Calculated properties

amorphous In-Ga oxide (In:Ga = 3:1), In atom (bonded to 6 O; 3.96 Å from the defect) at interstitial H (charge -1; as H on metal; nearest metals Ga at 1.7 Å, In at 2.0 Å, Ga at 2.6 Å, In at 3.6 Å and Ga at 3.7 Å) | HSE06 on r2SCAN geometries (remark: such values missed their lab check, which had only other elements; a learned potential made the glass; usually not the lowest form at this charge) | indium-115 quadrupolar coupling C_Q -181 MHz
non-crystalline In-Ga oxide of metal composition In:Ga = 2:1, In atom (bonded to 5 O and 1 H; to 6 O without the defect; 2.06 Å from the defect) at an O vacancy holding two H (charge 0; as two H on metals; the missing O was bonded to 1 In and 2 Ga; nearest metals Ga at 1.9 Å, Ga at 2.0 Å, In at 2.5 Å, In at 3.1 Å and In at 3.3 Å) | LAK on r2SCAN geometries (remark: such values missed their lab check, which had only other elements; a learned potential made the glass) | indium-115 quadrupolar coupling C_Q 100 MHz
non-crystalline In-Zn oxide of metal composition In:Zn = 5:1, In atom (bonded to 5 O; 2.64 Å from the defect) at interstitial H (charge -1; as a hydroxyl; nearest metals In at 2.6 Å, In at 2.7 Å, In at 2.7 Å, In at 3.0 Å and In at 3.1 Å) | DFT (r2SCAN) (remark: such values missed their lab check, which had only other elements; a learned potential made the glass; it may ionize in a larger cell; metals trap two of the electrons, and in HSE06 such forms are almost never as stable as charge +1; includes a lasting rearrangement of the glass) | indium-115 quadrupolar coupling C_Q -230 MHz | EFG tensor asymmetry 0.85
amorphous indium gallium zinc oxide with an atomic ratio of In:Ga:Zn = 3:1:1, In atom (bonded to 4 O at 1.99 to 2.10 Å), defect-free, melt-quenched sample 6 | LAK on r2SCAN geometries (remark: such values missed their lab check, which had only other elements; a learned potential made the glass) | indium-115 quadrupolar coupling C_Q -274 MHz